Calculated properties

Q: What does r²SCAN+rVV10 give for NO on the clean bixbyite In2O3(111) surface (associative (non-dissociative) adsorption at 0.56 nm⁻²) (remark: a self-trapped state could be lower; the gap nearly closes, so it's sensitive to the cell and method)?
A: The E_ads,nl (nonlocal dispersion part of the adsorption energy) is -0.17 eV, the change in zero-point energy upon adsorption is 0.09 eV and the largest harmonic wavenumber of the adsorbed species is 1394 cm⁻¹.